Computed values

Task: estimate the binary-encounter-Bethe (BEB) theory on Hartree-Fock orbitals with an ωB97M-V threshold result for gaseous MoO2(Me-amd) (name: (N,N'-dimethylacetamidinato)dioxomolybdenum) (remark: not checked against measurements).
Answer: electron-impact ionization rate coefficient (Maxwellian electrons, kT = 2 eV) 3.8e-16 m³/s, electron-impact ionization rate coefficient (Maxwellian electrons, kT = 3 eV) 2.9e-15 m³/s and electron-impact ionization rate coefficient (Maxwellian electrons, kT = 5 eV) 2e-14 m³/s

Task: estimate the binary-encounter-Bethe (BEB) theory on G0W0 levels//ωB97X-D3(BJ) result for gaseous SiF(OH) (name: fluoro(hydroxo)silicon) (remark: not checked against measurements).
Answer: electron-impact ionization rate coefficient (Maxwellian electrons, kT = 2 eV) 1.1e-16 m³/s, electron-impact ionization rate coefficient (Maxwellian electrons, kT = 3 eV) 9.6e-16 m³/s, electron-impact ionization rate coefficient (Maxwellian electrons, kT = 5 eV) 6.7e-15 m³/s and electron-impact ionization rate coefficient (Maxwellian electrons, kT = 10 eV) 3.7e-14 m³/s